DFT results

V$_4$CN$_3$ [Pm-3m], uniaxial [001] strain of -3.6%, laterally clamped by r2SCAN => density of states within about 0.2 eV of the Fermi energy 0.698 states/eV per atom, σ$_{uniaxial}$ (tensile > 0) -30.84 GPa
Ni$_4$HfZrSi$_4$ [Cmmm] by PBEsol => density of states within about 0.2 eV of the Fermi energy 0.533 states/eV per atom
MgAg$_2$Cd [Fm-3m] by r2SCAN+rVV10 => density of states within about 0.2 eV of the Fermi energy 0.254 states/eV per atom, mean magnitude of the group velocity on the Fermi surface 14.29 10⁵ m/s
NbSi2C3 [I-4m2], -1% uniaxial strain along [001] by r2SCAN => density of states within about 0.2 eV of the Fermi energy 0.431 states/eV per atom, E(ε) − E(0) 0.829 meV per atom, σ$_{uniaxial}$ (tensile > 0) -2.161 GPa
ZrSi [Cmmm] by r2SCAN => density of states within about 0.2 eV of the Fermi energy 0.409 states/eV per atom
PbSnO$_2$Se [I4mm], constrained to the PbSnO$_2$S lattice by PBE => density of states within about 0.2 eV of the Fermi energy 0.430 states/eV per atom
HfWCSi [R3m] by revTPSS => density of states within about 0.2 eV of the Fermi energy 0.418 states/eV per atom, mean magnitude of the group velocity on the Fermi surface 3.896 10⁵ m/s
Nb$_3$Au [Pm-3n] by AM05 => density of states within about 0.2 eV of the Fermi energy 1.392 states/eV per atom
BaSrTi$_2$Se$_6$ [P4/mmm] by PBE => density of states within about 0.2 eV of the Fermi energy 0.374 states/eV per atom
Hf$_2$InC MAX phase by PBEsol => density of states within about 0.2 eV of the Fermi energy 0.245 states/eV per atom
LiAuAgAl [F-43m] by PBE+D3(BJ) => density of states within about 0.2 eV of the Fermi energy 0.263 states/eV per atom, mean magnitude of the group velocity on the Fermi surface 12.17 10⁵ m/s
NbSnS$_4$ [Cmmm] by PBEsol => density of states within about 0.2 eV of the Fermi energy 0.327 states/eV per atom